Calculated properties

When RuRhNiCu (Cmm2) is calculated with PBEsol, the near-Fermi-level density of states (DOS, window half-width ≈ 0.2 eV) is 1.455 states/eV per atom and the mean Fermi speed is 2.584 10⁵ m/s.